When titanium at the aluminum position paired with calcium at the aluminum position in w-AlN (charge -1, spin 1/2, about Cs symmetry, nucleus: Al with 4 N at 1.84 to 1.90 Å, 3.16 Å from the atom with the most spin, mean of 2 alike) is calculated with PBEsol on HSE06 geometries (remark: the isotropic part lacks core polarization), the ²⁷Al isotropic hyperfine coupling constant is 8.92 MHz and the ²⁷Al anisotropic hyperfine constant b (A∥ = a + 2b) is 1.00 MHz.
When Ca on Al's site next to Cl on O's site in alpha-Al2O3 (R-3c) (charge +2, spin 1, about C1 symmetry, nucleus: Al with 6 O at 1.80 to 2.11 Å, 5.9 Å from the atom with the most spin) is calculated with r2SCAN on HSE06 geometries (remark: the isotropic part lacks core polarization), the ²⁷Al isotropic hyperfine coupling constant is -9.92 MHz and the ²⁷Al anisotropic hyperfine constant b (A∥ = a + 2b) is 0.24 MHz.